Simulation summary

ωB97M-V//ωB97X-D3(BJ) run on gaseous CrO2(NMe2)2, name: bis(dimethylamido)dioxochromium (remark: spin-contaminated) finished: weight of N-centered 2p orbitals in the vertical-ionization hole orbital = 72 %, weight of H-centered 1s orbitals in the vertical-ionization hole orbital = 16 %, weight of O-centered 2p orbitals in the vertical-ionization hole orbital = 7 %, r_rms (ionized orbital, vertical ionization) = 2.1 angstrom